DFT results

Task: estimate the r2SCAN meta-GGA result for gadolinium-doped HfO2 in the polar Pca2_1 phase, Gd on 6.25% of cation sites with compensating V_O on 1.56% of O sites ((111) film with εxx = εyy = +2% in the film plane, one Hf30Gd2O63 SQS supercell, homogeneous reversal, former spacer layers carrying the polarization afterwards and former polar layers acting as spacers) (remark: not checked against measurements).
Answer: relative energy of the reversed state (initial state = 0, dopants not redistributed) 9.6 meV per formula unit and spontaneous polarization Ps (half the switched charge along c) 39.6 μC cm⁻²